Computed values

Q: What does HSE06 give for a neutral O vacancy (site 4 of 4) in Mg2CuAs2O8 in P-1 (26-atom cell, from the pure elements)?
A: The ΔE_f is 3.05 eV.

Q: What does PBEsol give for a neutral Co vacancy (site 2 of 2) in Co2PdNi in I-4m2 (32-atom cell, from the pure elements)?
A: The ΔE_f is 1.54 eV.

Q: What does BEEF-vdW give for a neutral Nb-on-Pt antisite (next to 2 Nb and 10 Pt) in NbPt7 in C2/m (32-atom cell, Pt-rich) (remark: doubtful: it includes the strain energy of another functional's geometry)?
A: The ΔE_f is 1.77 eV.

Task: estimate the HSE06 result for the point defect Pd_La[0] (next to 12 Si) in PdLa2Si3 in P6/mmm, no. 191 (pure-element reservoirs, 24-atom supercell) (remark: doubtful: it includes the strain energy of another functional's geometry).
Answer: ΔE_f 3.63 eV

Task: estimate the PBEsol result for the point defect V_Cu[0] in Ga2CuPd4Sc in P4/mmm, no. 123 (pure-element reservoirs, 32-atom supercell).
Answer: ΔE_f 0.75 eV

Q: What does PET-OMAD-S (machine-learned potential) give for the point defect Ru_La[0] in PdRuLa2 in Fm-3m, no. 225 (pure-element reservoirs, 32-atom supercell)?
A: The ΔE_f is 2.78 eV.

Q: What does r2SCAN give for a neutral Zn vacancy (next to 4 Se) in Hg2Zn3Se4Te in R3m (40-atom cell, from the pure elements)?
A: The ΔE_f is 3.08 eV.

Q: What does HSE06+D3(BJ) give for the point defect V_S[0] (site 2 of 5) in ordered HfS1.25Se0.5Te0.25 in Cm, no. 8 (pure-element reservoirs, 24-atom supercell) (remark: doubtful: it includes the strain energy of another functional's geometry)?
A: The ΔE_f is 5.09 eV.

Task: estimate the PBEsol result for the point defect He_i[0] in ZrBa2S2Te2 in I4/mmm, no. 139 (pure-element reservoirs, 35-atom supercell).
Answer: ΔE_f 0.59 eV

Q: What does r2SCAN+SOC give for a neutral V-on-Ta antisite (site 3 of 5) in Ta5VC3 in P3m1 (36-atom cell, from the pure elements) (remark: doubtful: it includes the strain energy of another functional's geometry)?
A: The ΔE_f is 0.46 eV.

Task: estimate the r2SCAN result for the point defect Cu_i[0] in CuCsSe4 in P212121, no. 19 (pure-element reservoirs, 48-atom supercell) (remark: doubtful).
Answer: ΔE_f 0.65 eV

Task: estimate the HSE06 result for the point defect V_Sb[0] (next to 4 Ga) in ordered In0.25Ga0.75Sb in Pmm2, no. 25 (pure-element reservoirs, 32-atom supercell) (remark: doubtful: it includes the strain energy of another functional's geometry).
Answer: ΔE_f 3.97 eV